DFT (r2SCAN) gives B on Ga's site next to Mn on Ga's site in wurtzite GaN (P63mc) (charge -1, C1 symmetry, local vibrational mode: the 4th highest of 7, mainly a stretch of N-B, in a phonon gap) (remark: its lab check passed, but had no case like this) a ν_harm(¹⁵N) − ν_harm(¹⁴N) for substitution of one N at a distance of 1.71 Å from the defect B of -6.2 cm-1. DFT (r2SCAN) predicts that B on Si's site next to Mg on Si's site in 4H-SiC (P63mc) (4H polytype, charge 0, C1 symmetry, local vibrational mode: the 3rd highest of 3, mostly of atoms other than the defect's B, in a phonon gap) (remark: its lab check passed, but had no case like this; the ground state's spin is unsure) has a ¹¹B→¹⁰B isotope shift of the harmonic frequency for the defect's B atom of 2.5 cm-1 and a change in harmonic vibrational frequency when carbon-13 replaces one carbon-12 atom 1.67 Å from the defect's boron of -9.1 cm-1. DFT (r2SCAN) gives C at the O position in ferroelectric orthorhombic HfO2 (charge +2, at a 4-fold site of O, C1 symmetry, local vibrational mode: the highest of 2, mainly a stretch of O-C) (remark: its lab check passed, but had no case like this) a Δω_harm (¹²C→¹³C at defect C) of -19.2 cm-1 and a harmonic wavenumber shift Δν for ¹⁸O-for-¹⁶O substitution at one oxygen atom 1.48 Å from the defect's carbon of -14.8 cm-1.